Calculated properties

crystal, symmetry, system, theory, remark, result, experimental value
Au3InSb2, Cmcm, -, DFT-r2SCAN, doubtful: two programs disagree under PBEsol, refractive index at 193 nm 1.013, -
zinc-blende gallium mononitride, -, -, DFT-PBEsol, -, crystallographic density D_x 6.117 g/cc; avg. NN distance r_NN 1.947 Å; lattice parameter a 4.497 Å; mean distance between the gallium site and the 4 closest atoms 1.947 Å, "density = 6.095 g/cm³ (zincblende), a = 4.5 Å (zincblende, 298 K)"
trigonal TeAsCl, P3m1, -, DFT (LDA), -, reciprocal of the direction-averaged inverse hole effective mass 0.909 mₑ, -
triclinic C16H14IN3S2, P1, P = 3 GPa, HSE06+D3(BJ), -, calculated band gap 3.31 eV, -